First-principles data

PBEsol run on HfZrS2Se2 [Pm] finished: calculated band gap = 0.3 eV
SCAN run on NiCuAl [I4mm] finished: calculated band gap = 0.0 eV
MS2 run on CuAu-ordered GaSb0.5As0.5 [P-4m2], (1,1) superlattice finished: calculated band gap = 0.2 eV; vs experiment: GaSb0.5As0.5 (alloy, F-43m): band gap 0.81 eV
GW (G₀W₀@PBE) run on YOCl [P4/nmm] finished: calculated band gap = 6.4 eV
PBE0@PBE run on LaYAl2O6 [R-3], 2 + 2 superlattice finished: calculated band gap = 7.6 eV
HSE06@PBE run on Cs2SnBr3Cl3 [R-3m], 2 + 2 superlattice finished: calculated band gap = 2.9 eV
PBE run on ordered TaAs0.5P0.5 [Imm2] finished: calculated band gap = 0.0 eV
r2SCAN run on Pt2CuAl [P4/mmm] finished: calculated band gap = 0.0 eV
revPBE run on WSe2, sheet, two layers, turned 180°, Se over a hollow finished: calculated band gap = 1.5 eV
PBEsol run on ordered Cd0.5Zn0.5Te [P3m1] finished: calculated band gap = 0.7 eV
HSE03 run on Si4C2SnGe [Pm], (1,1) superlattice finished: calculated band gap = 0.6 eV
HSE06 run on ordered AlSe0.5S0.5, two-dimensional (2D) nanosheet, bilayer, one layer rotated by 180°, Se directly above S finished: calculated band gap = 2.6 eV
PW91 run on NbW [P4/mmm], (3,3) superlattice finished: calculated band gap = 0.0 eV
LDA run on CrFeN2 [P3m1] finished: calculated band gap = 0.0 eV
PBEsol run on Ti2CoRuPt2Cu2 [Pmmm], (1,1) superlattice finished: calculated band gap = 0.0 eV
PBE run on TiN [P63/mmc] finished: calculated band gap = 0.0 eV; vs experiment: TiN (rock-salt (B1), Fm-3m): band gap 0 eV (a metal, no gap)